First-principles data

Q: What does r2SCAN on HSE06 geometries give for N on O's site in bixbyite In2O3 (Ia-3) (charge +3, spin 1, about C1 symmetry, nucleus: In with 5 O at 2.09 to 2.19 Å, 3.43 Å from the atom with the most spin) (remark: the isotropic part lacks core polarization)?
A: The Fermi contact hyperfine parameter a of ¹¹⁵In is -5.32 MHz and the anisotropic ¹¹⁵In hyperfine interaction constant b (A∥ = a + 2b) is 2.20 MHz.

Q: What does DD-PBE0 on HSE06 geometries give for the H-vacancy pair (H_i–V_In) in monoclinic IGZO (P2/m) (Ga and Zn ordered in rows, charge -1, spin 1/2, on the In site with 6 O at a mean 2.19 Å, about Cs symmetry, nucleus: In with 6 O at 2.10 to 2.27 Å, 2.23 Å from the atom with the most spin, mean of 2 alike) (remark: the isotropic part lacks core polarization)?
A: The Fermi contact hyperfine parameter a of ¹¹⁵In is -75.9 MHz and the anisotropic ¹¹⁵In hyperfine interaction constant b (A∥ = a + 2b) is -2.12 MHz.